According to HSE06 ΔSCF on r2SCAN+rVV10 geometries, a Hf atom (bonded to 4 N, and to O and F of the surface) of intact adsorbed Hf(NMe2)4 on surface-fluorinated monoclinic HfO2(001) bearing 7.6 bridging fluorine atoms per square nanometer (0.95 nm⁻² coverage) (remark: its lab check passed, but had no case like this; one of several forms of this termination; the surface is metastable, as it has a lower form; less sure for a transition metal in a compound) has a Hf 4f7/2 binding energy shift relative to the substrate peak of -0.98 eV.